First-principles data

crystal & space group & method & result \\
\hline
K₂Pt₃S₄ & Fddd & HSE06 & calculated energy band gap 2.54 eV \\
SrBiO₂I & Cmcm & r2SCAN+rVV10 & formation energy -2.06 eV/atom \\